DFT results

Within optB88-vdW//rev-vdW-DF2, CpH(ads) → Cp(ads) + H(ads) on Al-terminated RuAl(100) (remark: not checked against measurements) is found to have a reaction energy with each species adsorbed separately of 0.01 eV. Within r2SCAN+rVV10//rev-vdW-DF2, the reaction MoBr2* → MoBr* + Br* on Mo(110) (remark: this method puts whole depositions too far uphill) is found to have a reaction energy with each species adsorbed separately of -0.15 eV. The reaction phenol → C6H5O* + H* (by C-H scission, on the surface's metal atoms) on bare TiN(100) surface (1.16 nm² surface unit cell) was studied in rev-vdW-DF2//r2SCAN+rVV10 (remark: not checked against measurements), where its reaction energy with the products still adsorbed and the surface annealed, referenced to the separated reactants equals -0.04 eV. The reaction O-H* + Ru(EtCp)(NC4H4) → O-Ru(EtCp)* + pyrrole (Ru(EtCp)(NC4H4) = (ethylcyclopentadienyl)(pyrrolyl)ruthenium) on a-HfO₂ with a surface OH coverage of 6.7 per nm² (1.19 nm² surface unit cell) was studied in rev-vdW-DF2//r2SCAN+rVV10 (remark: not checked against measurements; one patch of a glass that a learned potential made), where its ΔE, separated reactants → adsorbed products equals -0.10 eV, its overall reaction energy, separated reactants to separated products equals 0.50 eV, its overall reaction energy, separated reactants to separated products (annealed surface) equals 0.41 eV and its desorption energy E_des of the gas-phase product equals 0.60 eV. Within optB88-vdW//rev-vdW-DF2, the conversion of Ta(NH)F* to Ta(HF)N* on N-terminated ε-TaN(101̄1) (remark: this method puts whole depositions too far uphill) is found to have a reaction energy with each species adsorbed separately of 3.19 eV. The etch step (*Si)GeCl3 + Cl2(g) → *SiCl + GeCl4(g) (Cl2 breaking the last Ge-Si back bond; once the site has reacted with 2 Cl2) on Si₀.₅Ge₀.₅(100)-(2×1) slab with every dimer atom bonded to a single Cl (starting geometry around one Ge atom: Ge-Cl bonds of 2.17, 2.17 and 2.17 Å, Ge-Si bond of 2.52 Å, in a cell of 1.22 nm²) was studied in r2SCAN+rVV10 (remark: not checked against measurements; includes the strain of a crowded layer; one random arrangement of the alloy), where its overall reaction energy, separated reactants to separated products equals -3.62 eV. Within r2SCAN+rVV10//rev-vdW-DF2, the reaction Ti(N(CH3)2)2(C2H4)Cl* → Ti(N(CH3)2)2Cl* + C2H4* on Al-terminated Al3Ti(110) (remark: this method puts whole depositions too far uphill) is found to have a reaction energy with each species adsorbed separately of -0.06 eV. SiH₃SiH₂SiH₂* → SiH₃SiH₂* + SiH₂* on the Si-terminated ZrSi₂(021) surface (c < a < b) was studied in RPBE//rev-vdW-DF2 (remark: not checked against measurements), where its reaction energy with each species adsorbed separately equals -0.47 eV. AlH(acac)* → AlH* + acac* on Ru(0001) (acac: acetylacetonate) was studied in RPBE//rev-vdW-DF2 (remark: this method puts whole depositions too far uphill), where its reaction energy with each species adsorbed separately equals 1.98 eV. The reaction SiH2* → SiH* + H* (decomposition of an adsorbed fragment; the group's H moves to a surface Si atom that is two bonds from its site) bridging the two atoms of one dimer (Si and Si) on otherwise clean Si(001)-2×1 with one C atom replacing the atom at the nearest equivalent top site not bonded to the site (surface cell area 2.36 nm²) was studied in HSE06-D3(BJ)//r2SCAN+rVV10 (remark: not checked against measurements; the path was followed in a higher electronic state), where its reaction energy equals 0.13 eV. dissociation of adsorbed Al(CH₃)₂ClF into adsorbed Al(CH₃)₂Cl and an adsorbed F atom on Al-terminated γ-TiAl(110) was studied in rev-vdW-DF2 (remark: this method puts whole depositions too far uphill), where its reaction energy with each species adsorbed separately equals 0.38 eV. Within optB88-vdW//r2SCAN+rVV10, the reaction [C5H13O2Si]* + HfCl4 → Cl* + [C5H13O2Si]HfCl3* at a full inhibitor layer of trimethoxy(propyl)silane (bound by Si(nPr)(OMe)3 + H* → SiC5H13O2* + CH4O; 2.3 per nm²) on hydroxylated monoclinic ZrO2(-111), with 4.5 bridging OH per nm² (1.33 nm² cell) (remark: not checked against measurements; in the adsorbed product the ligand only bridges to the surface; other bonds change too) is found to have a ΔE, separated reactants → adsorbed products of -0.35 eV. CHC(O)CCHCHC* → CCHCHCCO* + CH* on Rh(211) was studied in r2SCAN+rVV10//rev-vdW-DF2 (remark: not checked against measurements; the slab's lower magnetic state isn't used), where its reaction energy with each species adsorbed separately equals -0.19 eV. The reaction PH2* + H* → PH* + H2(g) (elimination from an adsorbed fragment; the group's H leaves with the other site's H, and its P atom bonds to that site) at neighbouring atoms of two dimers in one row (Si-PH2 and Si-H) on otherwise H-passivated Si(001)-2×1 surface (surface cell area 2.36 nm²) was studied in rev-vdW-DF2//r2SCAN+rVV10 (remark: not checked against measurements), where its reaction energy to the separated products equals 1.42 eV, its reaction energy to the adsorbed products, before desorption equals 1.35 eV and its desorption energy E_des (gaseous product) equals 0.06 eV. Within rev-vdW-DF2, *Mo(NH)(CO)₄ → *Mo(CO)₄ + *NH on β-Mo₂N(001) (Mo/N-terminated) (remark: this method puts whole depositions too far uphill; a bond is so stretched that an adsorbate may be little more than its pieces; a ligand is bound by another atom than usual) is found to have a reaction energy with each species adsorbed separately of -0.16 eV. the CH₂NC* → CH₂* + CN* reaction on nickel-terminated δ-Ni₂Si(100) (axes b < a < c) was studied in optB88-vdW//rev-vdW-DF2 (remark: not checked against measurements), where its reaction energy with each species adsorbed separately equals -0.30 eV. Within r2SCAN+rVV10//rev-vdW-DF2, CH₃CH(CH₃)OH* dissociation to CH₃C(CH₃)OH* + H* at the (111) surface of iridium (remark: not checked against measurements) is found to have a reaction energy with each species adsorbed separately of -0.30 eV. Within r2SCAN+rVV10, the reaction Si-O + HF → Si-F + H-O of one molecule with one Si-O bond in non-crystalline Hf₂Si₂O₅N₂ (at one 1.59 Å bond picked as typical, with the attacked Si bonded to 2 O and 2 N, and the leaving O to 1 Si and 1 Hf at an angle of 171° to the bond) (remark: this method missed its lab check on reaction energies; a learned potential made the glass; other bonds change too; the search is unsure in glasses with a metal; the attacked bond doesn't fully break) is found to have a net reaction energy E_rxn (reference: molecule in vacuum and empty glass matrix, negative values favorable) of -0.49 eV. Within rev-vdW-DF2 on r2SCAN+rVV10 geometries, the reaction Ga-O + HF → Ga-F + H-O of one molecule with one Ga-O bond in non-crystalline InGaZnO₄ (for one 1.9 Å bond taken as typical, with O (coordinated to 1 Ga and 3 In, at 95°, 97° and 134° to the bond) displaced from the attacked Ga (5-fold coordinated by O)) (remark: the same calculation in r2SCAN+rVV10 missed its lab check on reaction energies; a learned potential made the glass; other bonds change too; the search is unsure in glasses with a metal; the molecule falls apart with no barrier; the attacked bond doesn't fully break) is found to have a net reaction energy E_rxn (reference: molecule in vacuum and empty glass matrix, negative values favorable) of 0.16 eV. the reaction SiHCH3* → SiCH3* + H* on Si-terminated hexagonal MoSi2(10-11) was studied in rev-vdW-DF2 (remark: not checked against measurements), where its reaction energy with each species adsorbed separately equals -0.50 eV. Within rev-vdW-DF2, dissociation of adsorbed CH₃CH(CH₃)O into CH₃CHCH₃* and O* on Si-terminated C54 TiSi₂(111) (remark: not checked against measurements) is found to have a reaction energy with each species adsorbed separately of -0.67 eV. Within optB88-vdW//rev-vdW-DF2, the reaction W(N(CH3)2)2* → W(CH3NCH2)(N(CH3)2)* + H* on W(110) (remark: this method puts whole depositions too far uphill) is found to have a reaction energy with each species adsorbed separately of -0.56 eV. Within rev-vdW-DF2, the reaction AlH(Me-amd)* → AlH* + Me-amd* on Al-terminated θ-CuAl2(001) (Me-amd: N,N'-dimethylacetamidinate) (remark: this method puts whole depositions too far uphill) is found to have a reaction energy with each species adsorbed separately of 0.01 eV. Within RPBE//rev-vdW-DF2, the reaction Al(iPr-amd)(CH3)* → Al(iPr-amd)* + CH3* on Al/Ni-terminated NiAl(110) (iPr-amd: N,N'-diisopropylacetamidinate) (remark: this method puts whole depositions too far uphill) is found to have a reaction energy with each species adsorbed separately of 0.05 eV. the reaction CCHCHCHC* + O* → CCHCCHC* + OH* on Ni(111) was studied in r2SCAN+rVV10//rev-vdW-DF2 (remark: not checked against measurements), where its reaction energy with each species adsorbed separately equals 0.61 eV. CH₃F* → CH₃* + F* on Ni/Si-terminated NiSi(111) was studied in optB88-vdW//rev-vdW-DF2 (remark: not checked against measurements), where its reaction energy with each species adsorbed separately equals -3.11 eV. The reaction O-H* + O-HfCl3* → (O)2HfCl2* + HCl (later ligand exchange; following O-H* + HfCl4 → O-HfCl3* + HCl; the grafted Hf is bonded to one O and one OH of the surface) on amorphous SiO2 with 4.1 OH per nm² (1.45 nm² cell) was studied in r2SCAN+rVV10 (remark: not checked against measurements; one patch of a glass that a learned potential made), where its reaction energy to the separated products equals 0.89 eV, its reaction energy to the adsorbed products, before desorption equals 0.51 eV and its desorption energy E_des (gaseous product) equals 0.38 eV. Within RPBE//rev-vdW-DF2, the step in which adsorbed NiCl₂ and adsorbed SiI₃ react to give adsorbed NiCl and adsorbed SiClI₃ on Si-terminated NiSi₂(111) (remark: this method puts whole depositions too far uphill) is found to have a reaction energy with each species adsorbed separately of 0.10 eV. Within rev-vdW-DF2, the elementary step ScBr₃* + AlCl₂* → AlBrCl₂* + ScBr₂* on Al/Sc-terminated Al₃Sc(111) (remark: this method puts whole depositions too far uphill) is found to have a reaction energy with each species adsorbed separately of 0.86 eV. CHCHCCHO* dissociation to CHCHCCH* + O* at the (111) surface of copper was studied in r2SCAN+rVV10//rev-vdW-DF2 (remark: not checked against measurements), where its reaction energy with each species adsorbed separately equals 0.67 eV. Within HSE06-D3(BJ)//r2SCAN+rVV10 with a CCSD(T) cluster correction, the etch step (*Ge)GeCl3 → *GeCl + GeCl2(g) (GeCl2 leaving; once the site has reacted with 2 HCl) on Ge(111) covered by 1 ML Cl (one per top Ge atom) (surface unit cell of 1.25 nm²) (remark: not checked against measurements; includes the strain of a crowded layer) is found to have a reaction energy to the adsorbed products, before desorption of -0.44 eV. CHNH₂* → CNH₂* + H* on Co/Si-terminated CoSi(100) was studied in optB88-vdW//rev-vdW-DF2 (remark: not checked against measurements), where its reaction energy with each species adsorbed separately equals 0.65 eV.